First-principles data

Calculations on aqueous Ta–N bond cleavage by H2O in TaO(OH)2-NHTaO(OH)2 (oxidized Ta nitride surface cluster) (3 further explicit waters, in pure water, hydrolysis) with ωB97M-V/C-PCM//B3LYP-D4 (remark: this method missed its lab check; the metal has fewer neighbors than in many solids, so may react far more easily than its film; the metal may hold too few waters; ωB97M-V's barriers on metals are below measured ones; forms with a further bridge, which can be much lower, were left out) yield a maximum Gibbs energy rise from the reactants or any minimum to a later transition state at 25 °C of 51.0 kJ mol⁻¹ and a decadic logarithm of the Eyring–Polanyi rate per bond in s⁻¹ at 25 °C in neat water of 3.9.
With r²SCAN-D4/SMD//B3LYP-D4, we obtain for the oxidation by aqueous H2O2 of the Si-Si bond at a (100)-like Si(OH)2-Si edge site of the H-terminated Si10 cage model of silicon (3 further explicit waters, etchant at 1 mol/L, an alternative to the lowest path found, multistep oxidation) (remark: this method missed its lab check) a maximum Gibbs energy rise from the reactants or any minimum to a later transition state at 25 °C of 57.1 kJ mol⁻¹.
Calculations on the aqueous oxidation of the Si-Si bond of Si(SiH3)2(OH)-SiH3 (a cluster model of silicon) by H2O2 with F⁻ (3 further explicit waters, etchant at 1 mol/L, its parts already together, multistep oxidation) with PBE0-D3(BJ)/SMD//B3LYP-D4 (remark: this method missed its lab check) yield a maximum Gibbs energy rise from the reactants or any minimum to a later transition state at 25 °C of 70.9 kJ mol⁻¹ and a log10 of the Eyring rate constant per bond (s⁻¹) at 25 °C and 1 M preassociated etchant of 0.4.
With ωB97M-V/C-PCM//B3LYP-D4, we obtain for Si–C bond cleavage in the SiC or SiCO cluster model Si(OH)3-CH2SiH3 by HF in aqueous solution (3 further explicit waters, etchant at 1 mol/L, an alternative to the lowest path found, direct path with no adduct) (remark: this method missed its lab check) a maximum Gibbs energy rise from the reactants or any minimum to a later transition state at 25 °C of 168.2 kJ mol⁻¹.